bare amorphous HfO2, reaction Ru(tmm)(CO)3 → RuC7H6O3* (in which its C bonds to the surface's O; Ru(tmm)(CO)3 = tricarbonyl(trimethylenemethane)ruthenium), 1.19 nm² cell, gas at 10 Pa / transition-state theory on optB88-vdW//r²SCAN+rVV10 (remark: r2SCAN+rVV10 missed its lab check on sticking probabilities; one patch of a glass that a learned potential made; the adsorbed molecule has a nearly broken bond) / Arrhenius activation energy of the reaction from the adsorbed state (250 °C): 0.33 eV / log10 of the rate constant of the reaction from the adsorbed state in s⁻¹ (250 °C): 9.5 / log10 of the forward rate per site in s⁻¹, ignoring the reverse reaction (250 °C): 4.1
hydroxylated m-ZrO2(-111) with 4.5 × 10¹⁴ bridging OH/cm², MoCl5 adsorbed on a full inhibitor layer of butanal (bound by butanal + H* → C4H9O*; 3.0 per nm²), less one molecule per cell,, 1.33 nm² surface unit cell / transition-state theory on rev-vdW-DF2//r²SCAN+rVV10 (remark: not checked against measurements; with estimated vibrations) / Arrhenius activation energy of molecular desorption (400 °C): 1.19 eV / log10 of the rate constant of molecular desorption in s⁻¹ (250 °C): 6.2 / log10 of the rate constant of molecular desorption in s⁻¹ (400 °C): 8.8 / log10 of the rate constant of molecular desorption in s⁻¹ (550 °C): 10.4
TiN (100), bare, Mo(CO)6 adsorbed on a full inhibitor layer of 2,2,6,6-tetramethyl-3,5-heptanedione (enol) (bound by Hthd → C11H19O2* + ½ H2; 1.7 per nm²), less one molecule per cell,, 1.78 nm² surface unit cell / transition-state theory on r²SCAN+rVV10 (remark: not checked against measurements; its electronic state is in doubt; with estimated vibrations) / Arrhenius activation energy of molecular desorption (250 °C): 1.67 eV / log10 of the prefactor of molecular desorption in s⁻¹ (250 °C): 18.9 / log10 of the rate constant of molecular desorption in s⁻¹ (150 °C): -1.0 / log10 of the rate constant of molecular desorption in s⁻¹ (250 °C): 2.8 / log10 of the rate constant of molecular desorption in s⁻¹ (350 °C): 5.4
bare Mo(110) slab, full inhibitor layer of hexanethiol (bound by HexSH → C6H13S* + ½ H2), 1.54 nm² slab cell, inhibitor loading 5.9 molecules/nm² / r²SCAN+rVV10 / work function: 2.61 eV
bare Ru(0001) slab, reaction Al(iBu)3 → C12H26Al* + H* (by C-H scission; Al(iBu)3 = triisobutylaluminium) at a full inhibitor layer of aniline (bound by aniline → C6H6N* + ½ H2; 1.9 per nm²), A = 1.57 nm², P = 10 Pa / transition-state theory on r²SCAN+rVV10 (remark: not checked against measurements; assumes that the H is carried off; with estimated vibrations) / log10 of the net rate per site in s⁻¹, ignoring competing reactions (150 °C): -1.1 / log10 of the net rate per site in s⁻¹, ignoring competing reactions (250 °C): 1.6 / log10 of the net rate per site in s⁻¹, ignoring competing reactions (350 °C): 3.4
amorphous TiO2 with 4.1 OH per nm², carrying the product of O-H* + MoO2(acac)2 → O-MoO2(acac)* + Hacac, reaction MoO2(acac)* + H2 → MoHO2* + Hacac, 1.46 nm² cell, gas at 10 Pa / transition-state theory on rev-vdW-DF2//r²SCAN+rVV10 (remark: not checked against measurements; a higher saddle may lie on the way; one patch of a glass that a learned potential made; the precursor's own reaction is doubtful) / Arrhenius activation energy of the reaction from the adsorbed state (250 °C): 1.51 eV / log10 of the rate constant of the reaction from the adsorbed state in s⁻¹ (250 °C): -2.8 / log10 of the reverse rate constant in s⁻¹ (250 °C): 7.4 / log10 of the reaction probability per collision (250 °C): -16.5
bare cubic TaN(100), distorted, inhibitor layer of trimethoxy(propyl)silane (bound by Si(nPr)(OMe)3 → SiC6H15O3* + ½ H2), 1.54 nm² surface unit cell / rev-vdW-DF2//r²SCAN+rVV10 (remark: r2SCAN+rVV10 missed its lab check on layers' densities and losses; its electronic state is in doubt) / reaction energy per added molecule (from 0 to 0.6 per nm²): -2.54 eV
a-Al2O3 (7.2 OH/nm²) bearing O-Mo(PhEt)(PhEt·H)* formed by O-H* + Mo(PhEt)2 → O-Mo(PhEt)(PhEt·H)*, reaction Mo(PhEt)(PhEt·H)* + H2 → MoH(PhEt)* + PhEt·H2, A = 2.22 nm², P = 10 Pa / transition-state theory on HSE06-D3(BJ)//r²SCAN+rVV10 (remark: not checked against measurements; one patch of a glass that a learned potential made; the slab has a lower form; with estimated vibrations) / Arrhenius activation energy of desorption of the gaseous product (250 °C): 1.05 eV / log10 of the rate constant of desorption of the gaseous product in s⁻¹ (250 °C): 9.3